Calculated properties

Crystal & Space group & Functional & Remark & Result \\
\hline
NaPtAsS2 & P21 & r2SCAN+rVV10 & - & net magnetization 0.00 μB per atom \\
Na$_{2}$MgGeO$_{4}$ & Pc & HSE06 & - & net magnetization 0.00 μB per atom \\
TiV$_{2}$Tc$_{2}$(118) surface & I4/mmm & r²SCAN & - & γ$_{surf}$ 3.19 J m-2 \\
HfZn & Cmcm & PBEsol & - & cell volume per atom 17.7 Å³/atom \\
Cs$_{6}$Rb$_{8}$Si$_{4}$Te$_{3}$F$_{24}$(0001) surface & R$\bar{3}$m & r²SCAN & about 0.6 eV more on a face of like energy & ionization potential (semilocal DFT) 2.82 eV; electron affinity (semilocal DFT) 0.29 eV \\
Ba$_{2}$Sr$_{2}$Hf$_{3}$Nb$_{4}$O$_{15}$ & P4/mmm & r²SCAN & - & formation energy from the elements -3.24 eV atom⁻¹ \\
Bi$_{4}$Au$_{2}$O$_{9}$(001) surface & P$\bar{4}$2$_{1}$c & r²SCAN & - & ionization potential 4.86 eV \\
NdCuO3 & R-3c & r2SCAN+U & 4f levels left out & calculated minimum direct band gap 1.13 eV \\